Calculated properties

* CsScO(CN2) (space group P4/nmm), (001) surface: r2SCAN+rVV10 valence band maximum below the vacuum level 2.85 eV